Computed values

## Pt₂GeSi (100) surface (Pmn2₁, No. 31), 7.3 Å slab
PBE results
work function: 4.76 eV

## WNbTe₃S, nanosheet
PBE results
remark: doubtful
work function: 4.62 eV

## TaTiC₂ (11-20) surface (R-3m, No. 166), 6.2 Å slab
PBEsol results
work function: 4.12 eV

## CuSnO₂ (P4mm, No. 99), nanosheet, 2-layer
LDA results
remark: doubtful
work function: 5.08 eV

## TiCo, (110)-cut slab, thickness ≈ 8 Å, Ga substituted for the outermost Ti
PW91 results
work function: 4.63 eV

## WGe₂ (100) surface (I4/mmm, No. 139), 5.0 Å slab
PBEsol results
work function: 4.78 eV

## WGeSi (100) surface (I4mm, No. 107), 4.9 Å slab
PBE results
work function: 4.74 eV

## NiGe, (100)-cut slab, thickness: approx. 8 Å
r2SCAN results
work function: 4.75 eV